DFT results

crystal, symmetry, case, theory, remark, result, experiment
Ca2SnBi4, "I4/mmm, #139", "neutral calcium vacancy, 28 atoms/cell", r2SCAN+D3(BJ)+SOC, -, density of states within about 0.4 eV of the Fermi energy 0.486 states/eV per atom, -
La3RhSe2, -, "film, in (001) orientation,, ~9 Å thick, indexed on the ordered crystal's axes, outermost Se replaced by Te", PBEsol, -, density of states within about 0.2 eV of the Fermi energy 0.974 states/eV per atom, -
U2SO3Cl4, "R3m, #160", -, HSE06+D3(BJ), -, incompressibility 27 GPa, -
Mg2Al2Se5, "P-3m1, #164", -, r2SCAN+D3(BJ), -, average volume per atom 22.9 Å³ per atom, -
Ba2BiNbO6, C2/c, "Pb substituting for Ba (site 2 of 2), 1 in 8", PBEsol, -, energy of substitution 4.01 eV, -
Au3Cu (10-11), "P6_3/mmc, #194", slab thickness = 10.1 Å, r2SCAN, -, density of states within about 0.2 eV of the Fermi energy 0.261 states/eV per atom, -
AgTeO3, "P2_1/m, #11", "bismuth dopant on a tellurium site (6-fold site), 1 in every 8 substituted", HSE06, doubtful: it includes the strain energy of another functional's geometry, energy of substitution 2.17 eV, -
Pt2CuS4, "P2/m, #10", "zinc dopant on a copper site, 1 in every 4 substituted", r2SCAN+D3(BJ), -, energy of substitution -0.25 eV, -
ordered Cd0.25Hg0.25Zn0.5Te, "Cm, #8", "bismuth dopant on a mercury site, 1 in every 4 substituted", optB88-vdW, doubtful: it includes the strain energy of another functional's geometry, energy of substitution 1.00 eV, -
Cr3Mn3O8, C2/m, "W substituting for Cr (site 1 of 2), 1 in 6", r2SCAN, "not the ground state; doubtful: the moment doesn't fit the electron count, so bands are partly filled on this k-mesh", net spin magnetisation per cell 40.88 μB; maximum site-projected spin moment 4.139 μB, -
HfTi2C2N, "I4mm, #107", -, SevenNet-l3i5 (machine-learned potential), without LO-TO splitting, highest phonon wavenumber at q = 0 (without LO–TO splitting) 667 1/cm, -
SrZn2As2 (1 0 1), "I4/mmm, #139", slab thickness = 11.5 Å, PET-OMAD-S (machine-learned potential), -, surface energy γ 0.60 J/m2, -
TaAu, P4/mmm, "(110) surface, 12.2 Å film", PBEsol, -, work function Φ 4.45 eV, -
ordered PtS0.5Se0.75Te0.75, -, "antimony dopant on a tellurium site (site 1 of 3) in a sheet, 1 in every 6 substituted", rev-vdW-DF2, -, energy of substitution -0.01 eV, -
HgS, "Cmc2_1, #36", -, r2SCAN, -, incompressibility 58 GPa, HgS (phase not stated): bulk modulus = 68.6 GPa
VCo2Si3 (11-20), "R3m, #160", slab thickness = 3.7 Å, HISS, -, work function Φ 4.63 eV, -